low-density amorphous InGaZnO4 (5.24 g/cm³), Zn atom (bonded to 4 O; 3.80 Å from the defect) at interstitial H (charge -1; as H on metal; nearest metals Zn at 1.8 Å, In at 1.9 Å, In at 2.8 Å, Ga at 2.8 Å and In at 3.1 Å) | r2SCAN (remark: such values missed their lab check; a learned potential made the glass; usually not the lowest form at this charge) | ⁶⁷Zn NQCC (C_Q) 25.9 MHz | electric field gradient asymmetry parameter 0.42